α-cristobalite SiO$_2$(101) surface with 4.9 single silanol groups per nm², band of the O-H stretch of weakly hydrogen-bonded OH bonded to Si (one mode per cell) at the reacting site before the step O-MoCl4* + H2O → O-MoCl3(OH)* + HCl (earlier: MoCl5 binds at O-H and loses Cl as HCl), A$_{cell}$ = 1.6 nm² by r²SCAN+rVV10 → mean length of the stretching bonds 0.969 Å, Cartesian force constant between the bond's two atoms (along the bond) 47.0 eV/Å², hydrogen-bond length from H to O 2.28 Å
hydroxyl-covered monoclinic HfO$_2$(001) with 7.6 bridged OH groups per nm², band of the O-H stretch of hydrogen-bonded OH bonded to two Hf (one mode per cell) at the reacting site after the step O-H* + O-MoO2Cl* → (O)2MoO2* + HCl (earlier: MoO2Cl2 binds at O-H and loses Cl as HCl), A$_{cell}$ = 1.1 nm² by r²SCAN+rVV10 (remark: the product may have lower forms) → mean length of the stretching bonds 1.002 Å, Cartesian force constant between the bond's two atoms (along the bond) 31.6 eV/Å², hydrogen-bond length from H to O 1.69 Å
Si(110) slab with H atoms on the remaining surface sites, band of the Si-H stretch of SiH bonded to three Si (4 modes per cell) beside the reacting site before the step SiCl4(g) → SiCl3* + Cl* (at two bonded surface atoms (bare Si and bare Si)), A$_{cell}$ = 1.3 nm² by r²SCAN+rVV10 → mean length of the stretching bonds 1.495 Å, Cartesian force constant between the bond's two atoms (along the bond) 15.8 eV/Å²
amorphous InGaZnO4 with 6.9 OH per nm², band of the Ga-O stretch of O bonded to Ga and Si (mixed with the Si-O stretch of O bonded to Ga and Si; 2 modes per cell) at the reacting site after the step O-H* + O-SiH3* → (O)2SiH2* + H2 (earlier: SiH3(NiPr2) binds at O-H and loses NiPr2 as HNiPr2), 1.2 nm² cell by rev-vdW-DF2 (remark: one small patch, and a learned potential made the glass; the product may have lower forms) → mean length of the stretching bonds 1.813 Å